Computed values

With PET-OMAD-S (machine-learned potential), we obtain for tetragonal InAl2BN4 (space group P-42m) (+3.6% uniaxial strain along [001]) a strain energy per atom of 8.734 meV/atom and a uniaxial tensile stress (negative in compression) of 8.177 GPa.

Calculations on monoclinic MgHgZnCdTe4 (space group Cm) (-1% biaxial strain in the (010) plane) with SevenNet-l3i5 (machine-learned potential) yield a strain energy per atom of 1.108 meV/atom and an average in-plane stress (σ_xx + σ_yy)/2 (tensile > 0) of -0.510 GPa.

Calculations on rhombohedral vanadium iron fluoride (VFeF6) (space group R-3) (+2% biaxial strain in the (0001) plane) with MACE-MPA-0 (machine-learned potential) yield a strain energy per atom of 2.214 meV/atom and an average in-plane stress (σ_xx + σ_yy)/2 (tensile > 0) of 0.864 GPa.

With PBEsol, we obtain for tetragonal Tl2HgSiSe4 (space group I-42m) (+1.2% shear strain between [110] and [001]) a strain energy per atom of 0.098 meV/atom and a τ of 0.100 GPa.